DFT results

Task: estimate the WC result for a neutral Pd vacancy (site 2 of 4) in Pd9AuSn2 (P4/mmm) (24-atom cell).
Answer: density of states N(E) averaged over approximately E<sub>F</sub> ± 0.4 eV 0.783 states/eV per atom

Q: What does LDA give for a neutral carbon vacancy (V<sub>C</sub>) in hexagonal SnGe<sub>2</sub>C (P-6m2) (32-atom supercell, elemental reference states) (remark: doubtful: it includes the strain energy of another functional's geometry)?
A: The defect formation energy is -0.9 eV.

Q: What does PBEsol give for the (11-20) face of rhombohedral ScKSe<sub>2</sub> (R-3m) (9.9 Å thin film)?
A: The surface energy σ is 0.6 J m⁻².

Task: estimate the r2SCAN result for the (100) face of monoclinic Ni<sub>3</sub>CaSb<sub>2</sub> (C2/m) (14.2 Å thin film).
Answer: theoretical VBM–CBM gap 0.0 eV

Q: What does r2SCAN give for the (110) face of tetragonal Ti<sub>5</sub>S<sub>4</sub> (I4/m) (6.6 Å thin film)?
A: The density of states N(E) averaged over approximately E<sub>F</sub> ± 0.2 eV is 0.461 states/eV per atom.

Task: estimate the optB88-vdW result for monoclinic Zr<sub>6</sub>HfN<sub>7</sub> (C2/m).
Answer: density of states N(E) averaged over approximately E<sub>F</sub> ± 0.4 eV 0.314 states/eV per atom

Task: estimate the r2SCAN result for a tantalum-on-scandium substitution (Ta<sub>Sc</sub>) (8-fold site) in hexagonal Sc<sub>5</sub>Si<sub>3</sub> (P6<sub>3</sub>/mcm) (1 out of 30).
Answer: cell length a 7.874 Å, c lattice constant 5.802 Å, mean distance between the dopant and its 8 nearest neighbours 2.772 Å and per-atom volume change ΔV/V<sub>0</sub> -0.892 %

Task: estimate the r2SCAN result for Ru substituting for Rh in RhPd2 (I4/mmm) (1 in 9).
Answer: cell length a 2.735 Å, c lattice constant 11.79 Å, mean distance between the dopant and its 12 nearest neighbours 2.725 Å and per-atom volume change ΔV/V<sub>0</sub> 0.061 %

Task: estimate the HSE06 result for monoclinic Ga<sub>10</sub>AgLa<sub>2</sub> (C2/m).
Answer: theoretical VBM–CBM gap 0.0 eV

Q: What does N12 give for an aluminum-on-silicon substitution (Al<sub>Si</sub>) in orthorhombic Pt<sub>3</sub>Si (Pnma) (1 out of 8)?
A: The density of states N(E) averaged over approximately E<sub>F</sub> ± 0.4 eV is 0.334 states/eV per atom.

Q: What does HSEsol give for W substituting for Mo (next to 4 Se and 2 Te) in a sheet of Mo2VSe5Te (1 in 6)?
A: The theoretical max. energy gap near E<sub>F</sub> is 0.680 eV, the theoretical energy separation between the highest filled and lowest empty states is 0.680 eV, the M<sub>tot</sub> per cell is 3 μ_B and the largest local spin magnetic moment μ<sub>spin</sub> is 1.254 μ_B.

Task: estimate the PET-OMat-S (machine-learned potential) result for BaInAs (Pnma) (remark: without LO-TO splitting).
Answer: highest-frequency Γ mode without LO–TO splitting 177 1/cm